DFT results

FrP3O8 (P-3) | r2SCAN + spin-orbit coupling | spin splitting ΔE_VB: 0.00 meV | spin-splitting coefficient α_VB: 0.00 eV Å | CB spin splitting: 0.00 meV | k-linear conduction-band spin-splitting coefficient: 0.00 eV Å
CoPS (Pmn2_1) | r2SCAN + spin-orbit coupling | spin splitting ΔE_VB: 13 meV | CB spin splitting: 0.00 meV
ZnGeF4 (P-1) | r2SCAN + spin-orbit coupling | spin splitting ΔE_VB: 0.00 meV | spin-splitting coefficient α_VB: 0.00 eV Å | CB spin splitting: 0.00 meV | k-linear conduction-band spin-splitting coefficient: 0.00 eV Å
post-perovskite Al2O3 | r2SCAN + spin-orbit coupling | spin splitting ΔE_VB: 0.00 meV | spin-splitting coefficient α_VB: 0.00 eV Å | CB spin splitting: 0.00 meV | k-linear conduction-band spin-splitting coefficient: 0.00 eV Å
Na2ScInS4 (P2/m) | r2SCAN + spin-orbit coupling | spin splitting ΔE_VB: 0.00 meV | spin-splitting coefficient α_VB: 0.00 eV Å | CB spin splitting: 0.00 meV | k-linear conduction-band spin-splitting coefficient: 0.00 eV Å
AcMgGeCl (R-3m) | r2SCAN + spin-orbit coupling | spin splitting ΔE_VB: 0.00 meV | spin-splitting coefficient α_VB: 0.00 eV Å | CB spin splitting: 0.00 meV | k-linear conduction-band spin-splitting coefficient: 0.00 eV Å
C12H18IN (P2_1) | r2SCAN + spin-orbit coupling | spin splitting ΔE_VB: 22 meV | spin-splitting coefficient α_VB: 0.08 eV Å | CB spin splitting: 0.00 meV
AgPdInO4 (Imma) | r2SCAN + spin-orbit coupling | spin splitting ΔE_VB: 0.00 meV | spin-splitting coefficient α_VB: 0.00 eV Å | CB spin splitting: 0.00 meV | k-linear conduction-band spin-splitting coefficient: 0.00 eV Å
Tl2TeCl6 (Fm-3m) | r2SCAN + spin-orbit coupling | spin splitting ΔE_VB: 0.00 meV | spin-splitting coefficient α_VB: 0.00 eV Å | CB spin splitting: 0.00 meV | k-linear conduction-band spin-splitting coefficient: 0.00 eV Å
gypsum (CaSO4·2H2O) | r2SCAN + spin-orbit coupling | spin splitting ΔE_VB: 0.00 meV | spin-splitting coefficient α_VB: 0.00 eV Å | CB spin splitting: 0.00 meV | k-linear conduction-band spin-splitting coefficient: 0.00 eV Å
BaSrOTe (Cmcm) | r2SCAN + spin-orbit coupling | spin splitting ΔE_VB: 0.00 meV | spin-splitting coefficient α_VB: 0.00 eV Å | CB spin splitting: 0.00 meV | k-linear conduction-band spin-splitting coefficient: 0.00 eV Å
RbIO4 (I41/a) | r2SCAN + spin-orbit coupling | spin splitting ΔE_VB: 0.00 meV | spin-splitting coefficient α_VB: 0.00 eV Å | CB spin splitting: 0.00 meV | k-linear conduction-band spin-splitting coefficient: 0.00 eV Å